Relaxed structures from a DFT study of these cases:
- an N dangling bond (backed by three Ga) with O in place of the N near the interface of Si3N4 on the polar faces of GaN
- an N dangling bond (backed by three Ga) near the interface of Si3N4 on the polar faces of GaN

They can include metastable forms and reference structures, such as a clean host or a free molecule. Learned potentials proposed many of the starting structures, and made any amorphous part.

A periodic cell (Ga75H20N145OSi50), relaxed in HSE06:
291
Lattice="11.4786 0 0 -0.4415 11.4701 0 -0.2932 -0.2245 23.9293" pbc="T T T"
N 10.161 1.233 0.458
N 0.032 6.632 0.535
N 9.185 4.411 0.684
N 7.011 1.957 0.796
N 3.843 2.716 0.835
N 0.766 3.569 0.833
N 6.137 4.98 0.755
N 2.162 8.863 0.83
N 10.526 9.643 0.781
N 4.308 11.089 0.782
N 1.69 0.436 0.859
N 3.064 5.786 0.877
N 8.311 7.376 0.911
N 5.271 8.1 0.873
O 7.446 10.42 0.984
Ga 8.748 2.508 1.254
Ga 10.14 7.843 1.345
Ga 9.232 10.982 1.31
Ga 6.544 0.256 1.395
Ga 0.41 1.686 1.365
Ga 5.7 3.167 1.396
Ga 10.955 4.879 1.411
Ga 7.848 5.578 1.445
Ga 4.764 6.271 1.404
Ga 1.782 7.033 1.361
Ga 0.837 10.188 1.39
Ga 3.38 0.907 1.457
Ga 2.59 4.091 1.46
Ga 7.01 8.651 1.489
Ga 3.912 9.339 1.491
N 0.36 1.748 3.339
N 8.801 2.511 3.266
N 10.971 4.837 3.333
N 1.693 7.094 3.347
N 10.111 7.851 3.306
N 9.224 10.944 3.284
N 6.54 0.191 3.359
N 3.48 0.952 3.404
N 5.66 3.261 3.357
N 2.575 4.006 3.402
N 7.878 5.558 3.366
N 4.823 6.323 3.374
N 7.007 8.629 3.409
N 3.91 9.365 3.406
N 0.817 10.126 3.361
Ga 7.016 1.991 3.939
Ga 1.686 0.455 3.985
Ga 10.095 1.243 3.987
Ga 3.906 2.739 4.022
Ga 0.807 3.516 3.995
Ga 9.213 4.276 3.975
Ga 6.108 5.032 4.008
Ga 3.03 5.813 3.972
Ga -0.05 6.605 4.013
Ga 8.348 7.348 3.994
Ga 5.242 8.091 4.037
Ga 2.124 8.864 4.019
Ga 10.533 9.65 3.971
Ga 7.459 10.431 3.983
Ga 4.353 11.16 4.041
N 10.095 1.226 5.95
N 7.009 1.985 5.915
N 9.216 4.279 5.927
N 3.026 5.809 5.939
N 8.342 7.35 5.939
N 10.53 9.65 5.93
N 7.457 10.416 5.94
N 1.691 0.459 5.957
N 3.906 2.746 5.972
N 0.812 3.515 5.95
N 6.118 5.034 5.951
N -0.065 6.586 5.959
N 5.234 8.099 5.975
N 2.133 8.877 5.966
N 4.349 11.161 5.986
Ga 6.564 0.209 6.59
Ga 3.452 0.966 6.614
Ga 0.383 1.735 6.618
Ga 8.763 2.495 6.576
Ga 5.678 3.245 6.583
Ga 2.581 4.028 6.594
Ga 10.981 4.791 6.587
Ga 7.886 5.559 6.555
Ga 4.788 6.303 6.59
Ga 1.715 7.087 6.59
Ga 10.102 7.88 6.593
Ga 7.007 8.629 6.569
Ga 3.9 9.373 6.602
Ga 0.811 10.153 6.616
Ga 9.215 10.914 6.602
N 8.759 2.499 8.531
N 5.67 3.238 8.536
N 10.993 4.792 8.539
N 7.881 5.568 8.494
N 4.791 6.29 8.539
N 1.718 7.088 8.532
N 10.108 7.905 8.544
N 6.998 8.629 8.514
N 3.895 9.357 8.544
N 6.551 0.195 8.553
N 3.45 0.966 8.57
N 0.39 1.73 8.591
N 2.58 4.021 8.553
N 0.817 10.148 8.586
N 9.214 10.91 8.565
Ga 9.205 4.302 9.124
Ga -0.054 6.603 9.136
Ga 8.335 7.356 9.119
Ga 5.236 8.082 9.138
Ga 10.087 1.229 9.188
Ga 6.994 1.979 9.184
Ga 3.9 2.751 9.21
Ga 0.836 3.517 9.236
Ga 6.13 5.019 9.153
Ga 3.017 5.802 9.197
Ga 2.136 8.86 9.217
Ga 7.444 10.398 9.187
Ga 4.323 11.141 9.173
Ga 1.709 0.443 9.274
Ga 10.546 9.679 9.28
N 9.199 4.339 11.05
N 8.344 7.376 11.035
N 10.063 1.243 11.129
N 6.143 4.983 11.106
N 3.007 5.803 11.145
N -0.061 6.635 11.057
N 5.247 8.044 11.076
N 4.283 11.089 11.11
N 6.993 1.96 11.152
N 3.897 2.756 11.166
N 0.831 3.53 11.232
N 2.147 8.832 11.176
N 7.429 10.393 11.158
N 1.718 0.425 11.254
N 10.553 9.74 11.315
Ga 6.477 0.156 11.72
Ga 8.774 2.563 11.696
Ga 10.961 4.867 11.651
Ga 7.873 5.622 11.716
Ga 4.8 6.249 11.71
Ga 10.089 7.895 11.736
Ga 6.998 8.584 11.707
Ga 3.932 9.278 11.748
Ga 0.354 1.712 11.839
Ga 5.667 3.215 11.773
Ga 1.674 7.052 11.816
Ga 3.49 0.96 11.856
Ga 2.607 4.052 11.922
Ga 9.128 11 11.861
Ga 0.93 10.104 12.004
H 3.735 1.105 13.439
H 0.213 1.517 13.383
N 8.945 2.946 13.549
N 6.111 0.008 13.556
N 10.797 5.194 13.585
N 8.085 5.77 13.633
N 5.018 6.09 13.608
N 9.99 7.811 13.634
N 6.98 8.272 13.597
N 1.394 7.128 13.74
N 4.056 8.67 13.744
N 2.951 4.272 13.802
N 9.026 -0.006 13.94
N 5.577 3.122 13.873
H -0.015 4.531 14.007
N 1.563 9.809 13.961
H 6.547 3.375 14.09
Si 9.156 4.567 14.078
H 4.262 9.603 14.128
Si 8.396 7.41 14.158
Si 5.495 7.6 14.202
Si -0.224 6.831 14.267
Si 4.554 4.637 14.364
H 0.458 2.65 14.464
Si 2.38 8.332 14.483
H 9.324 10.971 14.489
Si 5.613 1.331 14.593
Si 6.962 11.174 14.631
Si 8.842 1.712 14.714
N 0.558 3.395 15.156
N 7.265 1.37 15.293
Si 2.179 3.906 15.274
Si 0.896 10.589 15.258
N 1.524 0.796 15.514
N 9.21 4.318 15.743
N 10.673 10.641 15.682
N 3.368 2.734 15.849
N 4.664 0.461 15.909
N 10.108 1.832 15.906
N 5.694 7.646 15.913
N 8.462 7.852 15.867
N 6.591 10.171 15.94
N -0.395 6.778 16.016
N 4.701 4.822 16.095
Si 10.619 3.455 16.171
N 2.804 8.036 16.172
Si -0.096 0.797 16.286
Si 3.025 1.172 16.282
H 9.046 5.102 16.358
N 1.948 5.248 16.408
Si 7.035 8.586 16.461
Si 9.802 7.575 16.904
Si 4.375 7.923 16.906
N 1.285 10.017 16.897
Si 5.276 10.86 16.932
Si 4.532 3.33 16.989
H 6.412 2.039 17.079
Si 3.442 5.385 17.21
Si 0.489 5.744 17.157
Si -0.367 10.19 17.302
N 4.242 9.572 17.526
N 11.067 4.207 17.613
Si 2.509 9.157 17.6
N 5.682 2.34 17.728
H 6.808 6.046 17.847
N 2.591 1.347 17.927
N 10.299 8.906 17.943
N -0.144 0.307 18.007
N 9.398 6.425 18.097
N 4.06 6.692 18.105
N 6.842 0.107 18.2
N 3.497 3.993 18.208
N 7.073 8.768 18.18
H 2.041 0.608 18.335
N 0.598 6.741 18.589
H 8.736 2.135 18.69
Si 7.926 5.986 18.802
Si 2.676 2.717 18.943
Si 7.358 10.353 18.928
Si 10.06 3.884 19.05
N 9.652 2.202 19.122
Si 5.896 1.266 19.166
N 8.354 4.418 19.339
N 2.106 8.838 19.333
Si 10.364 0.676 19.423
Si 10.564 6.509 19.383
N 8.978 10.668 19.508
Si 10.101 9.291 19.643
Si 6.504 8.119 19.747
Si 4.275 6.27 19.826
Si 1.601 7.257 19.934
N 4.979 -0.085 19.97
N 1.306 3.021 19.971
N 3.824 2.274 20.119
N 10.931 4.969 20.076
N 5.425 4.893 20.18
N 2.561 5.852 20.269
N 7.495 6.841 20.259
N 9.886 7.769 20.327
N 4.892 7.913 20.282
N 6.4 2.472 20.369
Si 7.11 4.038 20.438
N 6.655 9.735 20.378
N 2.135 0.311 20.502
Si 1.127 4.65 20.61
N -0.03 9.88 20.59
Si 1.713 10.054 20.574
Si 3.769 0.716 20.805
Si 4.898 3.352 20.757
Si 4.784 9.725 20.821
N 10.988 0.926 21.143
Si 1.128 1.592 21.054
H -0.386 10.694 21.104
N 0.692 7.351 21.544
Si 8.686 7.351 21.481
H 0.147 8.211 21.496
N 3.123 9.876 21.673
Si 7.228 10.046 22.042
N 8.369 0.241 22.207
N 7.364 4.295 22.174
N 0.773 4.819 22.32
N 4.517 3.621 22.414
N 9.549 6.006 22.359
N 8.179 8.683 22.375
N 5.497 10.112 22.433
N 4.063 0.924 22.481
Si 9.802 1.237 22.511
N 1.673 2.292 22.539
N 10.118 3.016 22.531
H 7.583 0.784 22.583
H 5.482 6.109 22.558
Si -0.168 6.223 22.638
Si 8.97 4.383 22.836
Si 5.786 4.714 22.932
Si 3.424 2.397 23.044
Si 0.376 3.342 23.04
Si 4.03 10.811 22.96
H 1.925 8.639 23.739
H 10.164 9.395 23.691
H 7.987 7.322 23.829
H 4.994 7.933 23.784

A periodic cell (Ga75H20N145OSi50, charge +1, net moment 1 μB), relaxed in HSE06:
291
Lattice="11.4786 0 0 -0.4415 11.4701 0 -0.2932 -0.2245 23.9293" pbc="T T T"
N 10.157 1.235 0.454
N 0.024 6.632 0.533
N 9.185 4.408 0.678
N 6.135 4.981 0.744
N 1.687 0.442 0.848
N 7.007 1.96 0.786
N 3.839 2.718 0.824
N 0.76 3.568 0.828
N 2.161 8.869 0.814
N 10.521 9.644 0.772
N 4.306 11.09 0.775
N 8.299 7.376 0.899
N 5.267 8.107 0.852
N 3.05 5.788 1.028
O 7.442 10.425 0.978
Ga 8.745 2.504 1.252
Ga 10.119 7.851 1.34
Ga 9.227 10.985 1.306
Ga 6.541 0.259 1.391
Ga 0.393 1.674 1.362
Ga 5.702 3.163 1.395
Ga 10.942 4.875 1.412
Ga 7.859 5.575 1.44
Ga 4.858 6.296 1.413
Ga 1.695 7.103 1.392
Ga 0.825 10.2 1.383
Ga 3.379 0.895 1.451
Ga 2.549 3.985 1.488
Ga 7.014 8.664 1.483
Ga 3.91 9.351 1.486
N 0.358 1.748 3.333
N 8.797 2.51 3.26
N 5.654 3.261 3.349
N 10.966 4.836 3.329
N 1.694 7.087 3.338
N 10.107 7.85 3.297
N 9.22 10.943 3.278
N 6.536 0.191 3.352
N 3.475 0.954 3.395
N 2.57 4.014 3.399
N 7.87 5.559 3.358
N 4.804 6.319 3.351
N 6.999 8.627 3.398
N 3.905 9.365 3.396
N 0.813 10.124 3.351
Ga 7.014 1.989 3.942
Ga 1.683 0.454 3.988
Ga 10.089 1.241 3.988
Ga 3.911 2.731 4.03
Ga 0.79 3.512 4.006
Ga 9.204 4.273 3.978
Ga 6.108 5.024 4.01
Ga 3.024 5.811 4.005
Ga -0.067 6.601 4.018
Ga 8.342 7.349 3.995
Ga 5.237 8.1 4.038
Ga 2.122 8.875 4.024
Ga 10.527 9.652 3.972
Ga 7.455 10.432 3.983
Ga 4.352 11.163 4.041
N 10.092 1.226 5.945
N 7.005 1.986 5.91
N 0.81 3.515 5.948
N 9.212 4.279 5.922
N 6.111 5.037 5.942
N 3.022 5.809 5.943
N 8.339 7.35 5.934
N 10.527 9.65 5.925
N 7.452 10.415 5.934
N 1.688 0.458 5.952
N 3.901 2.746 5.968
N -0.066 6.586 5.953
N 5.229 8.095 5.965
N 2.13 8.874 5.96
N 4.345 11.16 5.98
Ga 6.561 0.209 6.593
Ga 3.448 0.964 6.618
Ga 0.378 1.731 6.623
Ga 8.759 2.494 6.58
Ga 5.675 3.244 6.588
Ga 2.577 4.023 6.607
Ga 10.976 4.791 6.593
Ga 7.883 5.559 6.557
Ga 4.788 6.304 6.601
Ga 1.709 7.089 6.601
Ga 10.098 7.881 6.597
Ga 7.004 8.629 6.571
Ga 3.898 9.372 6.605
Ga 0.806 10.152 6.62
Ga 9.212 10.913 6.605
N 6.549 0.194 8.55
N 8.757 2.498 8.528
N 5.668 3.238 8.533
N 10.991 4.792 8.537
N 7.878 5.567 8.491
N 4.789 6.29 8.539
N 1.716 7.087 8.533
N 10.106 7.903 8.541
N 6.995 8.628 8.511
N 3.893 9.355 8.54
N 3.448 0.965 8.568
N 0.388 1.729 8.588
N 2.578 4.02 8.555
N 0.815 10.146 8.584
N 9.213 10.909 8.562
Ga 9.203 4.301 9.128
Ga -0.057 6.602 9.142
Ga 8.332 7.355 9.122
Ga 5.235 8.083 9.144
Ga 10.084 1.228 9.192
Ga 6.993 1.978 9.187
Ga 3.899 2.749 9.216
Ga 0.833 3.515 9.242
Ga 6.128 5.017 9.159
Ga 3.015 5.801 9.205
Ga 2.135 8.86 9.223
Ga 7.442 10.398 9.19
Ga 4.321 11.14 9.176
Ga 1.707 0.441 9.278
Ga 10.544 9.679 9.284
N 9.198 4.339 11.05
N 8.343 7.375 11.035
N 10.062 1.242 11.13
N 6.142 4.981 11.107
N 3.007 5.802 11.146
N -0.061 6.634 11.059
N 5.247 8.043 11.077
N 4.282 11.088 11.11
N 6.993 1.959 11.152
N 3.897 2.755 11.167
N 0.83 3.529 11.233
N 2.147 8.831 11.177
N 7.429 10.392 11.157
N 1.716 0.423 11.252
N 10.552 9.739 11.314
Ga 6.477 0.155 11.722
Ga 8.774 2.563 11.699
Ga 10.961 4.866 11.655
Ga 7.872 5.621 11.72
Ga 4.8 6.248 11.714
Ga 10.089 7.894 11.739
Ga 6.999 8.583 11.71
Ga 0.354 1.71 11.842
Ga 5.667 3.213 11.777
Ga 1.674 7.05 11.82
Ga 3.933 9.277 11.753
Ga 3.488 0.958 11.859
Ga 2.607 4.05 11.926
Ga 9.127 11 11.865
Ga 0.929 10.102 12.007
H 3.729 1.101 13.44
H 0.217 1.517 13.386
N 6.113 0.008 13.557
N 8.947 2.945 13.551
N 10.799 5.192 13.588
N 8.087 5.768 13.635
N 5.02 6.089 13.609
N 9.993 7.81 13.636
N 6.983 8.271 13.599
N 1.398 7.126 13.742
N 4.059 8.669 13.745
N 2.954 4.27 13.804
N 9.029 -0.007 13.94
N 5.58 3.121 13.874
H -0.013 4.529 14.01
N 1.566 9.809 13.96
H 6.551 3.375 14.09
Si 9.157 4.566 14.081
H 4.265 9.602 14.13
Si 8.399 7.409 14.159
Si 5.497 7.599 14.203
Si -0.221 6.829 14.268
Si 4.557 4.636 14.365
H 0.459 2.651 14.47
Si 2.383 8.332 14.483
H 9.326 10.969 14.488
Si 5.619 1.332 14.595
Si 6.965 11.172 14.631
Si 8.845 1.711 14.716
N 0.56 3.395 15.163
N 7.269 1.368 15.297
Si 2.182 3.904 15.276
Si 0.899 10.591 15.256
N 1.528 0.797 15.515
N 9.212 4.319 15.747
N 10.676 10.641 15.682
N 4.668 0.462 15.912
N 10.109 1.832 15.912
N 3.373 2.735 15.854
N 5.698 7.644 15.915
N 8.466 7.85 15.87
N 6.595 10.17 15.94
N -0.39 6.777 16.019
N 4.707 4.822 16.097
Si 10.621 3.456 16.176
N 2.808 8.036 16.174
Si -0.092 0.798 16.284
Si 3.029 1.171 16.283
H 9.046 5.104 16.36
N 1.953 5.246 16.411
Si 7.039 8.584 16.46
Si 9.807 7.574 16.904
Si 4.379 7.924 16.905
N 1.289 10.019 16.896
Si 5.28 10.859 16.929
Si 4.538 3.33 16.991
H 6.415 2.037 17.077
Si 3.449 5.385 17.209
Si 0.494 5.743 17.157
Si -0.362 10.189 17.3
N 4.247 9.572 17.53
N 11.071 4.208 17.621
Si 2.514 9.16 17.596
N 5.689 2.34 17.731
H 6.812 6.042 17.849
N 2.595 1.347 17.93
N 10.307 8.904 17.945
N -0.14 0.305 18.008
N 9.404 6.426 18.101
N 4.064 6.692 18.107
N 6.851 0.105 18.199
N 3.506 3.996 18.214
N 7.079 8.766 18.18
H 2.035 0.61 18.331
N 0.605 6.736 18.595
H 8.759 2.136 18.656
Si 7.932 5.986 18.803
Si 2.677 2.72 18.939
Si 7.366 10.351 18.925
N 9.655 2.201 19.13
Si 10.07 3.883 19.057
Si 5.91 1.262 19.162
N 8.363 4.42 19.345
N 2.111 8.841 19.333
Si 10.366 0.674 19.418
Si 10.569 6.509 19.383
N 8.984 10.665 19.512
Si 10.109 9.29 19.642
Si 6.508 8.119 19.744
Si 4.28 6.274 19.821
Si 1.609 7.261 19.931
N 4.985 -0.082 19.971
N 1.304 3.025 19.971
N 3.81 2.283 20.133
N 10.939 4.972 20.092
N 5.431 4.898 20.19
N 2.569 5.856 20.28
N 7.499 6.842 20.26
N 9.894 7.768 20.332
N 4.896 7.913 20.284
N 6.394 2.473 20.372
Si 7.112 4.035 20.43
N 6.659 9.734 20.377
N 2.139 0.311 20.504
Si 1.139 4.655 20.608
N -0.025 9.878 20.597
Si 1.716 10.054 20.572
Si 3.772 0.719 20.798
Si 4.895 3.357 20.752
Si 4.789 9.725 20.815
Si 1.131 1.591 21.047
N 10.99 0.927 21.143
H -0.383 10.691 21.11
Si 8.687 7.356 21.476
H 0.158 8.22 21.503
N 0.701 7.357 21.554
N 3.126 9.873 21.673
Si 7.231 10.046 22.037
N 8.371 0.242 22.205
N 7.368 4.292 22.172
N 0.802 4.83 22.339
N 4.507 3.634 22.416
N 9.552 6.006 22.362
N 8.181 8.681 22.382
N 5.501 10.107 22.435
N 4.07 0.925 22.478
Si 9.805 1.235 22.499
N 1.673 2.293 22.537
N 10.126 3.02 22.53
H 7.584 0.786 22.573
H 5.482 6.115 22.562
Si -0.171 6.228 22.622
Si 8.974 4.385 22.829
Si 5.795 4.714 22.911
Si 4.034 10.809 22.949
Si 3.423 2.391 23.026
Si 0.375 3.341 23.029
H 1.915 8.648 23.722
H 10.155 9.397 23.682
H 7.977 7.33 23.816
H 5.004 7.953 23.763
